First-principles data

Crystal & System & Theory & Remark & Result \\
\hline
Al diffusion along the coincidence interface of Rh(111) with Si-terminated 3C-SiC(111) & matched at 4:3 surface cells, rotated by 30°, SiC strained by 0.7% and 0.7% & RPBE & the same calculation in r2SCAN missed its lab check; an idealized interface & energy of the segregated solute minus that at its most stable site in bulk Rh -0.07 eV \\
B diffusion along the coincidence interface of Rh(111) with two sheets of graphene & matched at 13:16 surface cells, rotated by 13.9°, graphene strained by -1.6% and -1.6% & rev-vdW-DF2 & the same calculation in r2SCAN missed its lab check; an idealized interface & energy of the segregated solute minus that at its most stable site in bulk Rh -0.38 eV \\
H at the Σ9 (114)[1-10] symmetric tilt grain boundary in fcc Rh & 0.82 solute atoms per nm² & GGA-PBEsol & the same calculation in r2SCAN missed its lab check & lowest segregation energy E_seg,min with respect to the most stable solute site in bulk Rh (negative if bound) -0.20 eV \\